Simulation summary

LDA run on NiSi2 (Fm-3m, no. 225) finished: DOS within ~0.2 eV of EF = 0.305 states/eV per atom, average vF = 6.978 10⁵ m/s
r2SCAN run on D022 VAl3, (100) facet, thickness t = 3.8 Å finished: DOS within ~0.2 eV of EF = 0.670 states/eV per atom, degree of spin polarisation around EF = -4.77 %, maximum local spin moment = 1.976 Bohr magnetons
revPBE run on WMoSi4 (C2/m, no. 12), (100) facet, thickness t = 7.8 Å finished: DOS within ~0.2 eV of EF = 0.492 states/eV per atom
LDA run on NaAlSi (P4/nmm, no. 129), (100) facet, thickness t = 10.2 Å finished: DOS within ~0.2 eV of EF = 0.170 states/eV per atom
PBEsol run on In2AlP3 (P-3m1, no. 164), (10-10) facet, thickness t = 13.2 Å finished: DOS within ~0.2 eV of EF = 0.266 states/eV per atom
r2SCAN run on MgHg2, (001) film, ca. 14 Å thick, in the ordered crystal's own setting, outermost Hg sites occupied by Pb finished: DOS within ~0.2 eV of EF = 0.306 states/eV per atom
optB88-vdW run on TaSe2 (P63/mmc), sheet, 3 layers finished: DOS within ~0.2 eV of EF = 0.817 states/eV per atom
PBE run on NiFe (P-6m2, no. 187), (11-20) facet, thickness t = 6.2 Å finished: DOS within ~0.2 eV of EF = 0.997 states/eV per atom, maximum local spin moment = 3.108 Bohr magnetons
r2SCAN+SOC run on Pd2GaSb, (100) film, about 7 Å thick (on the ordered crystal's own axes) finished: DOS within ~0.2 eV of EF = 0.424 states/eV per atom
LDA run on 2H Cu3Al martensite finished: DOS within ~0.2 eV of EF = 0.335 states/eV per atom
PBEsol run on MoCoSi (F-43m, no. 216), (110) facet, thickness t = 5.9 Å finished: DOS within ~0.2 eV of EF = 0.633 states/eV per atom
PBEsol run on Pd, (111) facet, thickness t = 9.1 Å finished: DOS within ~0.2 eV of EF = 2.353 states/eV per atom
PBEsol run on Cr3Si (Fm-3m, no. 225), (110) facet, thickness t = 6.0 Å (remark: doubtful) finished: DOS within ~0.2 eV of EF = 0.916 states/eV per atom, degree of spin polarisation around EF = 7.77 %, maximum local spin moment = 1.642 Bohr magnetons
PBEsol run on WReCo2P2 (Pmn2_1, no. 31), (100) facet, thickness t = 3.8 Å finished: DOS within ~0.2 eV of EF = 1.092 states/eV per atom
PBE run on HfZr2N3 (C2/m, no. 12), (100) facet, thickness t = 20.6 Å finished: DOS within ~0.2 eV of EF = 0.351 states/eV per atom
LDA run on B2 IrAl, (110) facet, thickness t = 6.3 Å finished: DOS within ~0.2 eV of EF = 0.535 states/eV per atom